[hybrid DFT (HSE06)] GaZrSe (P4/nmm), sulfur atom occupying a selenium lattice site, 1 of 8 replaced: substitution energy = -0.31 eV
[DFT (r2SCAN)] CsCl-type AlIr, cobalt atom occupying an aluminum lattice site, 1 of 16 replaced: substitution energy = 1.77 eV
[rVV10] silicon(IV) sulfide (P2₁/c), chromium atom occupying a silicon lattice site, 1 of 12 replaced: substitution energy = 0.98 eV
[r2SCAN+D3(BJ)-ATM+SOC] stannite-type InZn₂CuS₄, gallium atom occupying a zinc lattice site, 1 of 8 replaced: substitution energy = 1.66 eV
[PET-MAD-S 1.6+D3(BJ) (machine-learned potential)] Al₃Ga₅AsSb₇ (Pmm2), cadmium atom occupying an aluminum lattice site (site 2 of 3), 1 of 6 replaced: substitution energy = 0.69 eV
[DFT (PBEsol)] Rh₅NbZr₆ (C2/m), manganese atom occupying a zirconium lattice site (next to 2 Nb and 6 Rh), 1 of 12 replaced: substitution energy = 1.29 eV
[DFT-LDA] In2BiSe4 (Imma), Pb substituting for In (6-fold site), 1 in 8 (remark: doubtful: it includes the strain energy of another functional's geometry): substitution energy = 0.07 eV
[DFT (r2SCAN)] B-type gadolinium sesquioxide, scandium atom occupying a gadolinium lattice site (site 1 of 3), 1 of 12 replaced (remark: doubtful: it includes the strain energy of another functional's geometry): substitution energy = 0.32 eV
[MACE-MPA-0+D3(BJ) (machine-learned potential)] MgV4S8 (F-43m), P substituting for S (4-fold site), 1 in 32: substitution energy = 1.52 eV
[MACE-MPA-0 (machine-learned potential)] Ni₂YCaAs₂ (P6₃/mmc), zinc atom occupying a nickel lattice site, 1 of 12 replaced: substitution energy = 0.40 eV
[SCAN+rVV10] V2Pd3 (I4/mmm), Pt substituting for Pd (next to 4 Pd and 8 V), 1 in 15 (remark: doubtful: it includes the strain energy of another functional's geometry): substitution energy = -1.18 eV
[MACE-MPA-0 (machine-learned potential)] Sr₂B₂S₅ (P1), potassium atom occupying a strontium lattice site (8-fold site), 1 of 8 replaced: substitution energy = 2.15 eV
[hybrid DFT (HSE06)] In₃Ag₁₃ (Amm2), mercury atom occupying an indium lattice site (next to 11 Ag and 1 In), 1 of 6 replaced: substitution energy = 0.25 eV
[hybrid DFT (HSE06)] CdI2-type stannic selenide, molybdenum atom occupying a tin lattice site, 1 of 9 replaced (remark: doubtful: it includes the strain energy of another functional's geometry): substitution energy = 1.15 eV
[hybrid DFT (HSE06)] Sr3GeO5 (I4/mcm), In substituting for Ge, 1 in 4: substitution energy = 4.63 eV
[hybrid DFT (HSE06)] AgCrTeF2 (P2/m), Cl substituting for F, 1 in 12 (remark: doubtful: it includes the strain energy of another functional's geometry): substitution energy = 2.58 eV
[SevenNet-0 (machine-learned potential)] BaLaO (P4/nmm), C substituting for O, 1 in 8 (remark: doubtful: it relaxed to a cell whose proportions differ from the given one's by over 8%): substitution energy = 6.68 eV
[DFT-LDA] In₇P₃As₄ (R3), tin atom occupying an arsenic lattice site (site 2 of 2), 1 of 8 replaced (remark: doubtful: it includes the strain energy of another functional's geometry): substitution energy = 1.42 eV
[DFT (PBEsol)] K2ScRuO6 (Fm-3m), Rb substituting for K, 1 in 8: substitution energy = 0.27 eV
[DFT (PBEsol)] BiTaO4 (Pnc2), Ga substituting for Bi, 1 in 4: substitution energy = -0.59 eV
[DFT (PBEsol)] Sn₄AgIr₃Sr₂ (P-4m2), cadmium atom occupying a silver lattice site, 1 of 4 replaced: substitution energy = 0.25 eV
[DFT (PBEsol)] CuAuMg₄ (I422), manganese atom occupying a copper lattice site, 1 of 4 replaced: substitution energy = 1.22 eV
[r2SCAN+rVV10] Cr₂Ba₃S₆ (R-3c), antimony atom occupying a sulfur lattice site, 1 of 24 replaced (remark: not the ground state): substitution energy = 3.31 eV
[PET-MAD-S 1.6 (machine-learned potential)] SiGe (Imm2), bismuth atom occupying a germanium lattice site (next to 4 Si), 1 of 16 replaced: substitution energy = 1.49 eV